Computed values

clean Si(001)-2×1, reaction GeH3CH3(g) → GeH2CH3* + H* (dissociative adsorption) at neighbouring atoms of two dimers in one row (bare Si and bare Si), 2.36 nm² cell by transition-state theory on r2SCAN+rVV10 (remark: this method missed its lab check on barriers) → log10 of the rate constant in s⁻¹ from the adsorbed state at 800 °C 10.5
SiH$_3$N(CH$_3$)$_2$(ads) → SiH$_2$N(CH$_3$)$_2$(ads) + H(ads) on TiSi$_2$(111) (C54 phase, Si termination, F precoverage 13.2 nm⁻²), cell cross-section 1.36 nm^2 by harmonic transition-state theory on rev-vdW-DF2 (remark: this method missed its lab check on clean surfaces' barriers; the layer has a lower arrangement that the search missed; the barrier may be too high, as the path starts above the reactants' lowest state; the surface itself rearranges; counts from the reactant's rearranged layer; the top may be too high, as its layer is in a higher form than the reactant's; the search may have missed a lower arrangement of the layer; may include a further rebuilding of the surface; the layer is metastable; any barrier to entering the layer is left out; may be too fast, as any rise to the separated fragments isn't counted) → log10(s$_r$) at 300 °C, with s$_r$ the reactive sticking coefficient without blocking by the layer -1.5
hydroxylated wurtzite ZnO(0001), with 5.6 bridging OH per nm², Cl atom (bonded to Si; accepting an H bond from O) of intact adsorbed SiHCl3, coverage 0.92 per nm² by HSE06 ΔSCF on r2SCAN+rVV10 geometries (remark: its lab check passed, but had no case like this; the slab has an unscreened polarization field; the slab's own field lowers the top's lines by roughly 0.2 eV against the substrate's; at best metastable, as a reacted form is lower; a bond of the surface opens) → Cl 2p3/2 core ionization energy (relative to the vacuum level of the surface with no adsorbate, calibrated using one experimental peak) 202.16 eV
clean α-Al$_2$O$_3$(0001) surface, etch step Br2(g) → Br (on 1 Al) + Br (on 1 O), with the surface's O-Al formed (Br2 breaking its Br-Br bond), supercell cross-section 1.37 nm² by HSE06-D3(BJ)//r2SCAN+rVV10 → computed HOMO–LUMO gap of the thin slab before the step, including surface states 6.16 eV, pre-reaction highest occupied energy level of the slab with respect to vacuum -7.44 eV, lowest unoccupied level of the slab relative to the vacuum level before reaction -1.28 eV, computed post-reaction thin-slab bandgap (products adsorbed, surface states included) 3.27 eV